DFT results

C₅H₁₀N₂O₇P₂ (P-1), at 4 GPa; HSE06+D3 (remark: doubtful); average electron effective mass 3.71 m_e